Simulation summary

1. 2H-AlN, Zn$_{\mathrm{Al}}$ defect, charge 0, spin 1/2, about C3v symmetry, nucleus: Al with 4 N at 1.89 to 1.90 Å, 2.89 Å from the atom with the most spin: PBEsol on HSE06 geometries (remark: the isotropic part lacks core polarization) isotropic ²⁷Al HFCC 4.27 MHz, ²⁷Al dipolar hyperfine coupling b (A$_∥$ = a$_{iso}$ + 2b) 0.37 MHz
2. cubic Sc$_2$O$_3$, N$_{\mathrm{O}}$ defect, μ$_{tot}$(q = +3) = 2 μB, μ$_{tot}$(q = +2) = 1 μB: HISS (remark: one charge is never the lowest (negative U); such values missed their lab check) emission FWHM at 0 K for electron capture in charge state +3 0.69 eV
3. elementary step MoI$_2$* + H* → MoI* + HI* on Mo(111): r2SCAN+rVV10//rev-vdW-DF2 (remark: the same calculation in rev-vdW-DF2 missed its lab check) E$_a$ relative to separately adsorbed reactants 2.78 eV
4. MgCl$_2$ in its bulk form (R-3m), etch reaction MgCl2(s) + CH3COOH(g) → MgCl(CH3COO)(g) + HCl(g): rev-vdW-DF2//r2SCAN+rVV10 (remark: only r2SCAN+rVV10 has a lab check's verdict) energy of the overall reaction per atom removed 2.15 eV
5. gas-phase dissociative ionization e⁻ + CrCp(NH2) → Cr(NH2) + Cp⁺ + 2 e⁻: PBE0-D3(BJ)//ωB97X-D3(BJ) (remark: not checked against measurements) reaction threshold energy from thermochemistry at 0 K 11.65 eV
6. a-MgAl$_2$O$_4$, one Ne atom, at one cell's bottleneck, in a ring of 2 Al, 2 Mg and 4 O atoms, centred 1.2 Å from the nearest atom of the undisturbed glass, closest contact Ne to Mg 1.93 Å: rev-vdW-DF2 on r2SCAN+rVV10 geometries (remark: not checked against measurements; a learned potential made the glass; bonds of the glass change) bottleneck energy of the easiest permeation path through the glass, relative to the permeant in vacuum 2.51 eV, migration barrier from the lowest-energy site to the highest saddle point on the most favorable path through the glass 2.06 eV
7. the reaction CCH2CHCC* + O* → CCHCHCC* + OH* on Ir(100): rev-vdW-DF2 d(C–H) at the transition state for the bond being cleaved 1.24 Å, H···O distance in the TS geometry (bond making) 1.44 Å, modulus of the imaginary harmonic frequency of the transition structure on a rigid slab 818 cm⁻¹, net QTAIM charge on the adsorbate in the transition state -1.19 e, ZPE correction to E$_a$,fwd -0.12 eV
8. the reaction 4 Ru(Me-amd)2(CO)2(g) + 3 SiCl4(g) + 10 H2(g) → Ru4Si3(s) + 8 CH3NCCH2(g) + 4 C2H4(g) + 8 CO(g) + 12 HCl(g) + 8 NH3(g), Me-amd: N,N'-dimethylacetamidinate: ωB97M-V with measured sublimation enthalpies and rev-vdW-DF2's formation energy of the solid (remark: this method missed its lab check) ΔH$_{rxn}$(298 K) 19.17 eV
9. orthorhombic IrSi (Pnma), Bi$_{\mathrm{Si}}$ defect: r2SCAN (remark: not checked against measurements) dissolution energy of Bi with elemental bulk Bi and Si as reference states 2.89 eV
10. reaction CuI* → Cu* + I* on Al-terminated θ-CuAl$_2$(001) precovered with 21.9 Cu per nm², simulation cell of 1.46 nm² in the surface plane: r2SCAN+rVV10//rev-vdW-DF2 (remark: this method puts whole depositions too far uphill; the surface itself rearranges; the layer rearranges into a lower form than its reference; an adsorbed state may be short-lived; it may split as it lands; the layer has a lower arrangement that the search missed; the layer is metastable; the products may have a lower form, or attract) reaction energy E$_{rxn}$, non-interacting separate adsorbates 0.58 eV
11. tetragonal Ru$_2$Al$_3$ (I4/mmm), Sn$_{\mathrm{Al}}$ defect, lowest-energy inequivalent site: r2SCAN (remark: not checked against measurements) dissolution energy of Sn with elemental bulk Sn and Al as reference states 1.16 eV
12. single-silanol-terminated (101) surface of α-cristobalite SiO$_2$ with a hydroxyl density of 4.9 nm⁻², etch step (*NH)SiF2(CH3) + HF(g) + H2O(g) → *NH2 + H2O(g) + SiF3(CH3)(g) (HF breaking the last Si-N back bond, with H2O as the proton's relay), periodic slab with a lateral area of 1.63 nm²: transition-state theory on HSE06-D3(BJ)//r2SCAN+rVV10 with a ωB97M-V cluster correction (remark: r2SCAN+rVV10 missed its lab check on barriers; the products lie above the transition state) log base 10 of the per-second reaction rate constant of the adsorbed species at 25 °C 0.4, log base 10 of the per-second reaction rate constant of the adsorbed species at 250 °C 5.2, log base 10 of the per-second reaction rate constant of the adsorbed species at 600 °C 7.6